Calculated properties

- La₄TiAsTe₂ [P2/m]: mBEEF calculated band gap 0.0 eV
- L21 TiFe₂Al: PBEsol+DMFT largest screened d-shell local moment in the paramagnetic phase 0.420 μB, largest instantaneous d-electron local moment 1.720 μB, quasiparticle mass enhancement factor m*/m_b 1.507